Simulation summary

Task: estimate the r²SCAN result for niobium arsenide (#109) ((110) in-plane biaxial strain of +1%).
Answer: lowest Γ-point phonon frequency excluding acoustic modes (imaginary reported as negative) 144.9 cm⁻¹

Q: What does HSE give for boron phosphide (#166)?
A: The theoretical bandgap energy is 1.51 eV.
In the lab, BP (zinc blende, F-43m) shows a band gap of 2.0 eV.

Task: estimate the r2SCAN+D3(BJ) result for AuSCl (#2).
Answer: mean atomic volume 23.7 Å³ per atom

Task: estimate the GGA-PBEsol result for GaAl₃N₄ (#166) (uniaxially strained by +1.5% along [1-100]).
Answer: lowest Γ-point phonon frequency excluding acoustic modes (imaginary reported as negative) 140.5 cm⁻¹, Tr(κL)/3 at 300 K 16.70 W m-1 K-1, phonon thermal conductivity κph in the plane normal to c at 300 K 19.96 W m-1 K-1, c-axis component of the lattice thermal conductivity tensor at 300 K 10.18 W m-1 K-1 and lattice thermal conductivity (κxx + κyy + κzz)/3 at 300 K with one isotope per element 16.79 W m-1 K-1

Q: What does PET-MAD-S 1.6 (machine-learned potential) give for BeZnTeSe (#26)?
A: The transverse acoustic velocity vT in polycrystalline form is 2.590 km/s and the Debye temperature from elastic constants is 302.6 K.

Task: estimate the r2SCAN50 result for LiTaIrGa (#216).
Answer: theoretical minimum direct band gap 4.241 eV

Task: estimate the SCAN result for tantalum disilicide (#70) (sheared by +2.25% between the [100] and [001] axes).
Answer: density of states N(E) averaged over approximately EF ± 0.2 eV 0.248 states/eV per atom

Q: What does PET-OMat-S (machine-learned potential) give for Ge₄Si₃C (#6) ((100) in-plane biaxial strain of -2.4%)?
A: The lowest Γ-point phonon frequency excluding acoustic modes (imaginary reported as negative) is 29.54 cm⁻¹.